Calculated properties

At the DFT-PBEsol level, antisite disorder in TiAl (space group P4/mmm) (long-range order parameter 0.75, where 1 is ordered and 0 random) shows a shortest Al–Al distance of 2.73 Å, a shortest Al–Ti distance of 2.67 Å and a shortest Ti–Ti distance of 2.68 Å.
According to a mean-field microkinetic model on optB88-vdW//rev-vdW-DF2 (worse than guessing on published processes), thermal Al3Ta ALD on Al3Ta(110) with Al termination (TaCp(CO)4 precursor pulse, then Al(C2H5)3 co-reactant pulse) (doses: 10 Pa for 2 s then 100 Pa for 10 s, with 5 s purges) (remark: this model missed its lab check; the model has no sink for the precursor's carbon, so any that stays limits growth; the cycles deposit an excess of the co-reactant's metal, with solid C favoured; the co-reactant alone keeps depositing its own metal) has a net Al growth per cycle at 300 °C of 1.6 atoms/nm², a net Ta growth per cycle at 300 °C of 0.00 atoms/nm², a net Al growth per cycle at 400 °C of 88 atoms/nm² and a net Ta growth per cycle at 400 °C of 0.00 atoms/nm².
At the ωB97M-V//ωB97X-D3(BJ) level, the gas-phase dissociation RuOBr3⁻ → RuOBr2⁻ + Br (remark: not checked against measurements) shows a 0 K dissociation energy of 2.55 eV.
According to rev-vdW-DF2//r2SCAN+rVV10, tetrakis(tert-butoxo)hafnium adsorbed on a full inhibitor layer of ethanol (bound by EtOH → C2H5O* + ½ H2; 4.7 per nm²) on clean (111) facet of Cu (supercell area of 1.48 nm²) (remark: not checked against measurements; the inhibitors move aside, over an unknown barrier) has a molecular adsorption energy (negative if bound) of -0.73 eV.
At the optB86b-vdW level, the 2D heterojunction of monolayer ZrSe2 and polar α-In2Se3-structured monolayer In2S3 (commensurate 1×1 on 1×1 cell with the polar layer strained, its dipole moment away from ZrSe2, contact on its octahedrally coordinated side) (remark: not checked against measurements; rough, as the gap is nearly or fully closed) shows a ΔEv (ZrSe2 edge minus polar-layer edge) of 1.209 eV, a ZrSe2 VB edge position relative to E_vac below the polar layer of -4.339 eV, a conduction band offset of ZrSe2 relative to the polar layer of 0.287 eV and a conduction band minimum of ZrSe2 relative to the vacuum level below the polar layer of -3.960 eV.
At the HSE06 (relaxed in HSE06) level, F on O's site in amorphous In-Ga-Zn oxide (In:Ga:Zn = 1:3:2) (at an O site originally bonded to Ga at 1.85 Å, Ga at 1.87 Å, Ga at 1.89 Å, Fermi level at the conduction band minimum, against ½F2 and ½O2) (remark: a learned potential made the glass; not checked against measurements; one site in one model) shows a charged-state formation energy (q = +1) of 1.16 eV.
At the DFT (r2SCAN) level, an O atom (bonded to 4 Ga; 2.64 Å from the defect) at an O vacancy holding one H (charge +1; as H on metal; the missing O was bonded to 3 Ga; nearest metals Ga at 1.9 Å, Ga at 2.2 Å, Ga at 2.3 Å, Ga at 3.3 Å and Ga at 3.7 Å) in a-Ga2O3 (remark: not checked against measurements; a learned potential made the glass; without the cell's charged background, about 0.2 eV higher per unit of positive charge; with the core hole its sign may differ) shows an O 1s binding energy shift in the initial-state approximation, relative to the O mean in the pristine film of 0.33 eV and an initial-state O 1s core-level binding energy shift relative to the same atom in the defect-free structure of 0.35 eV.
According to RPBE on r2SCAN geometries, an excess In atom in non-crystalline WN (initial guess: largest voids, structure relaxed, mean across sites) (remark: the same calculation in r2SCAN missed its lab check; a learned potential made the glass; the glass settled further at some sites; other atoms move most in some hops; single hops understate the barrier to diffusion) has a lowest single-hop migration barrier of 1.96 eV and an insertion energy at the transition state of the easiest hop, with respect to bulk In of 4.15 eV.